First-principles data

Compound  Symmetry  Case  Functional  Remark  Result
Sc2GaTe  Cmcm  (010) surface  RPBE  on (010), O next to Sc, H to Te  DFT-RPBE H2O dissociation barrier starting from the gas-phase molecule 1.58 eV; dissociation barrier of adsorbed H2O (RPBE) 1.75 eV; RPBE transition-state energy for H2O dissociation 1.58 eV; DFT-RPBE energy of side-by-side H2O dissociation products 1.41 eV
Ru3GeSi2  Pmma  (001) surface  RPBE  on (001), O next to Ge, H to Ru  DFT-RPBE H2O dissociation barrier starting from the gas-phase molecule 1.16 eV; RPBE transition-state energy for H2O dissociation 1.16 eV; DFT-RPBE energy of side-by-side H2O dissociation products 0.41 eV
zirconium copper phosphide ZrCu2P2  P-3m1, no. 164  (01-11)-oriented surface  RPBE  on (01−11), O next to Zr, H to P and Zr  DFT-RPBE H2O dissociation barrier starting from the gas-phase molecule 0.47 eV; dissociation barrier of adsorbed H2O (RPBE) 0.90 eV; RPBE transition-state energy for H2O dissociation 0.47 eV
niobium oxide Nb15O37  C2/m, no. 12  (001)-oriented surface  RPBE  on (001), O next to Nb, H to O  DFT-RPBE H2O dissociation barrier starting from the gas-phase molecule 0.56 eV; dissociation barrier of adsorbed H2O (RPBE) 0.80 eV; RPBE transition-state energy for H2O dissociation 0.56 eV; DFT-RPBE energy of side-by-side H2O dissociation products 0.50 eV
rock salt columbium carbide  -  (100)-oriented surface  RPBE  on (100), O next to Nb, H to C and Nb  DFT-RPBE H2O dissociation barrier starting from the gas-phase molecule 0.47 eV; dissociation barrier of adsorbed H2O (RPBE) 0.71 eV; RPBE transition-state energy for H2O dissociation 0.47 eV
NiIn3 intermetallic  P42/mnm, no. 136  (101)-oriented surface  RPBE  on (101), O next to In, H to Ni  DFT-RPBE H2O dissociation barrier starting from the gas-phase molecule 0.78 eV; RPBE transition-state energy for H2O dissociation 0.78 eV; DFT-RPBE energy of side-by-side H2O dissociation products 0.22 eV
ScPt5Ga2 intermetallic  I4/mmm, no. 139  (001)-oriented surface  RPBE  on (001), O next to Ga, H to Pt  DFT-RPBE H2O dissociation barrier starting from the gas-phase molecule 0.48 eV; dissociation barrier of adsorbed H2O (RPBE) 0.70 eV; RPBE transition-state energy for H2O dissociation 0.48 eV; DFT-RPBE energy of side-by-side H2O dissociation products -0.14 eV
NiPt7  Fm-3m  (111) surface  RPBE  on the NiPt3 side of (111), O next to Ni, H to Pt  DFT-RPBE H2O dissociation barrier starting from the gas-phase molecule 0.75 eV; dissociation barrier of adsorbed H2O (RPBE) 0.99 eV; RPBE transition-state energy for H2O dissociation 0.75 eV